DFT results

1. ordered ZnSe$_{0.5}$S$_{0.5}$ (P$\bar{4}$m2, no. 115), temperature: 300: DFT (r2SCAN) max. principal κ$_{L}$ (300 K, BTE, r2SCAN) 19.03 W/(m·K), κ$_{L}$ (avg., isotopically pure, 300 K, r2SCAN-BTE) 19.30 W/(m·K), fractional four-phonon contribution to the inverse lifetime of heat-carrying phonons at 300 K from Boltzmann transport theory at the r2SCAN level 13.7 %, phonon MFP at 50% of cumulative κ$_{L}$ at 300 K from the Boltzmann transport equation with r2SCAN 270.4 nm, lattice thermal conductivity κ$_{a}$ at 300 K from r2SCAN BTE calculations 19.03 W/(m·K), b-axis lattice thermal conductivity at 300 K from the Boltzmann transport equation with r2SCAN 19.03 W/(m·K)
2. BaSn$_{19}$Sr$_{3}$Zn$_{4}$ (R3, no. 146): r²SCAN+rVV10 max. principal κ$_{L}$ (300 K, BTE, r2SCAN) 0.32 W/(m·K)
3. As$_{2}$BaO$_{8}$Zn$_{2}$ (R$\bar{3}$, no. 148), temperature: 300: DFT (r2SCAN) max. principal κ$_{L}$ (300 K, BTE, r2SCAN) 2.59 W/(m·K), κ$_{L}$ (avg., isotopically pure, 300 K, r2SCAN-BTE) 2.19 W/(m·K), fractional four-phonon contribution to the inverse lifetime of heat-carrying phonons at 300 K from Boltzmann transport theory at the r2SCAN level 13.2 %, phonon MFP at 50% of cumulative κ$_{L}$ at 300 K from the Boltzmann transport equation with r2SCAN 12.9 nm, lattice thermal conductivity κ$_{a}$ at 300 K from r2SCAN BTE calculations 2.59 W/(m·K), b-axis lattice thermal conductivity at 300 K from the Boltzmann transport equation with r2SCAN 2.59 W/(m·K)
4. Ca$_{4}$O$_{9}$Ta$_{2}$ (P$\bar{3}$c1, no. 165): DFT (r2SCAN) max. principal κ$_{L}$ (300 K, BTE, r2SCAN) 5.08 W/(m·K), ratio of lattice thermal conductivity to coefficient of linear thermal expansion at 300 K (r2SCAN) 0.60 MW/m
5. O$_{16}$Sn$_{7}$Ti (Immm, no. 71): DFT (r2SCAN) max. principal κ$_{L}$ (300 K, BTE, r2SCAN) 24.69 W/(m·K)
6. Pt$_{2}$S$_{6}$Si (C2/m, no. 12): r²SCAN+rVV10 max. principal κ$_{L}$ (300 K, BTE, r2SCAN) 63.77 W/(m·K)
7. AlCoO$_{3}$ (R3c, no. 161), temperature: 300: DFT (r2SCAN) max. principal κ$_{L}$ (300 K, BTE, r2SCAN) 68.46 W/(m·K), κ$_{L}$ (avg., isotopically pure, 300 K, r2SCAN-BTE) 60.42 W/(m·K), fractional four-phonon contribution to the inverse lifetime of heat-carrying phonons at 300 K from Boltzmann transport theory at the r2SCAN level 1.6 %, phonon MFP at 50% of cumulative κ$_{L}$ at 300 K from the Boltzmann transport equation with r2SCAN 115.5 nm, lattice thermal conductivity κ$_{a}$ at 300 K from r2SCAN BTE calculations 56.30 W/(m·K), b-axis lattice thermal conductivity at 300 K from the Boltzmann transport equation with r2SCAN 56.30 W/(m·K)
8. magnesium tin nitride (Pmc2$_{1}$, no. 26): r²SCAN+rVV10 max. principal κ$_{L}$ (300 K, BTE, r2SCAN) 87.32 W/(m·K), Δκ$_{L}$/κ$_{L}$ from natural to isotopically pure composition (r2SCAN+vdW, 300 K) 15.5 %
9. MgAlRhO4 (Imma), temperature: 300, grain: 20: DFT (r2SCAN) max. principal κ$_{L}$ (300 K, BTE, r2SCAN) 69.57 W/(m·K), κ$_{L}$ (avg., isotopically pure, 300 K, r2SCAN-BTE) 55.88 W/(m·K), fractional four-phonon contribution to the inverse lifetime of heat-carrying phonons at 300 K from Boltzmann transport theory at the r2SCAN level 2.6 %, phonon MFP at 50% of cumulative κ$_{L}$ at 300 K from the Boltzmann transport equation with r2SCAN 140.1 nm, lattice thermal conductivity κ$_{a}$ at 300 K from r2SCAN BTE calculations 51.71 W/(m·K), b-axis lattice thermal conductivity at 300 K from the Boltzmann transport equation with r2SCAN 69.57 W/(m·K)
10. AlO$_{6}$Sc$_{3}$ (R$\bar{3}$, no. 148), temperature: 300: DFT (r2SCAN) max. principal κ$_{L}$ (300 K, BTE, r2SCAN) 17.96 W/(m·K), κ$_{L}$ (avg., isotopically pure, 300 K, r2SCAN-BTE) 17.20 W/(m·K), fractional four-phonon contribution to the inverse lifetime of heat-carrying phonons at 300 K from Boltzmann transport theory at the r2SCAN level 2.3 %, phonon MFP at 50% of cumulative κ$_{L}$ at 300 K from the Boltzmann transport equation with r2SCAN 60.0 nm, lattice thermal conductivity κ$_{a}$ at 300 K from r2SCAN BTE calculations 17.96 W/(m·K), b-axis lattice thermal conductivity at 300 K from the Boltzmann transport equation with r2SCAN 17.96 W/(m·K)
11. In$_{3}$Te$_{5}$Tl (R32, no. 155), temperature: 300: r²SCAN+rVV10 max. principal κ$_{L}$ (300 K, BTE, r2SCAN) 0.50 W/(m·K), κ$_{L}$ (avg., isotopically pure, 300 K, r2SCAN-BTE) 0.41 W/(m·K), fractional four-phonon contribution to the inverse lifetime of heat-carrying phonons at 300 K from Boltzmann transport theory at the r2SCAN level 12.1 %, phonon MFP at 50% of cumulative κ$_{L}$ at 300 K from the Boltzmann transport equation with r2SCAN 45.2 nm, lattice thermal conductivity κ$_{a}$ at 300 K from r2SCAN BTE calculations 0.36 W/(m·K), b-axis lattice thermal conductivity at 300 K from the Boltzmann transport equation with r2SCAN 0.36 W/(m·K)
12. ordered CdSb$_{0.75}$As$_{0.25}$ (P2$_{1}$, no. 4), temperature: 300: r²SCAN+rVV10 max. principal κ$_{L}$ (300 K, BTE, r2SCAN) 1.08 W/(m·K), κ$_{L}$ (avg., isotopically pure, 300 K, r2SCAN-BTE) 0.89 W/(m·K), fractional four-phonon contribution to the inverse lifetime of heat-carrying phonons at 300 K from Boltzmann transport theory at the r2SCAN level 16.0 %, phonon MFP at 50% of cumulative κ$_{L}$ at 300 K from the Boltzmann transport equation with r2SCAN 52.2 nm, lattice thermal conductivity κ$_{a}$ at 300 K from r2SCAN BTE calculations 1.08 W/(m·K), b-axis lattice thermal conductivity at 300 K from the Boltzmann transport equation with r2SCAN 0.76 W/(m·K)